Simulation summary

sphalerite (ZnS), Ga interstitial migration, path: the lowest for long-range travel, charge +3 by GGA-PBEsol (remark: a rival form or path lies close; not checked against measurements) → lowest principal component of the activation elastic dipole tensor, transition state minus the orientation average of the ground state (positive if the crystal expands) -2.1 eV, middle principal value of the elastic dipole difference between the transition state and the orientational average of the ground state, positive for expansion 2.3 eV, maximum eigenvalue of the elastic dipole difference P_saddle − ⟨Pgs⟩, with ⟨ ⟩ the average over orientations (positive = expansive) 3.8 eV